Computed values

transition-state theory on ωB97M-V//r2SCAN+rVV10 gives tetrakis(tert-butoxo)hafnium adsorbed on a full inhibitor layer of bis(dimethylamino)dimethylsilane (bound by SiMe2(NMe2)2 + H* → SiC4H12N* + C2H7N; 2.1 per nm²) on amorphous SiO2 with 4.1 OH per nm² (1.45 nm² cell) (remark: not checked against measurements; crowded by its periodic images; one patch of a glass that a learned potential made; the slab has a lower form; with estimated vibrations) an Arrhenius parameter E<sub>a</sub> of molecular desorption at 250 °C of 0.96 eV, a log10 of the rate coefficient for molecular desorption in s⁻¹ at 150 °C of 9.3, a log10 of the rate coefficient for molecular desorption in s⁻¹ at 250 °C of 11.6 and a log10 of the rate coefficient for molecular desorption in s⁻¹ at 350 °C of 13.0. transition-state theory on HSE06-D3(BJ)//r2SCAN+rVV10 gives MoO2Cl2 adsorbed on a full inhibitor layer of trichloro(propyl)silane (bound by Si(nPr)Cl3 + H* → SiC3H7Cl2* + HCl; 2.6 per nm²), less one molecule per cell, on a-Si<sub>3</sub>N<sub>4</sub> surface bearing 4.3 NH<sub>2</sub> groups and 4.3 NH groups per nm² (lateral cell area: 1.16 nm²) (remark: not checked against measurements; one patch of a glass that a learned potential made; the slab has a lower form; with estimated vibrations) an Arrhenius parameter E<sub>a</sub> of molecular desorption at 400 °C of 0.57 eV, a log10 of the rate coefficient for molecular desorption in s⁻¹ at 250 °C of 10.9, a log10 of the rate coefficient for molecular desorption in s⁻¹ at 400 °C of 12.2 and a log10 of the rate coefficient for molecular desorption in s⁻¹ at 550 °C of 12.9. transition-state theory on rev-vdW-DF2//r2SCAN+rVV10 predicts that hexafluoroacetylacetone (enol) adsorbed on bare W(110) (1.13 nm² cell) (remark: this method missed its lab check on desorption) has an Arrhenius parameter E<sub>a</sub> of molecular desorption at 250 °C of 3.18 eV, a log10 of the rate coefficient for molecular desorption in s⁻¹ at 150 °C of -17.8, a log10 of the rate coefficient for molecular desorption in s⁻¹ at 250 °C of -10.5, a log10 of the rate coefficient for molecular desorption in s⁻¹ at 350 °C of -5.6 and a log10 of the rate coefficient for molecular desorption in s⁻¹ at 450 °C of -2.1. transition-state theory on optB88-vdW//r2SCAN+rVV10 predicts that (cyclopentadienyl)tris(dimethylamido)hafnium adsorbed on a full inhibitor layer of 1,2,4-triazole (bound by triazole → C2H3N3*; 3.8 per nm²) on bare Ru(0001) slab (lateral cell area: 1.57 nm²) (remark: not checked against measurements; with estimated vibrations) has an Arrhenius parameter E<sub>a</sub> of molecular desorption at 250 °C of 0.98 eV, a log10 of the rate coefficient for molecular desorption in s⁻¹ at 150 °C of 7.4, a log10 of the rate coefficient for molecular desorption in s⁻¹ at 250 °C of 9.7 and a log10 of the rate coefficient for molecular desorption in s⁻¹ at 350 °C of 11.2.